Simulation summary

We ran transition-state theory on rev-vdW-DF2//r2SCAN+rVV10 on the reaction Zn-O-H* + ZrCl4 → Zn-O-ZrCl3* + HCl (next cycle's ligand exchange; following O-H* + ZnMe2 → O-ZnMe* + CH4 and then O-ZnMe* + H2O → O-Zn(OH)* + CH4; the grafted Zn is bonded to one O and one OH of the surface) on α-cristobalite SiO2(101) with 4.9 single silanols per nm² (1.63 nm² cell) (remark: r2SCAN+rVV10 missed its lab check on barriers; the products lie above the transition state) and found that its log_10 k(100 °C) for barrier crossing by the adsorbed reactant (k in s⁻¹) is 0.8, its log_10 k(200 °C) for barrier crossing by the adsorbed reactant (k in s⁻¹) is 3.4, its log_10 k(300 °C) for barrier crossing by the adsorbed reactant (k in s⁻¹) is 5.2 and its log_10 k(400 °C) for barrier crossing by the adsorbed reactant (k in s⁻¹) is 6.4.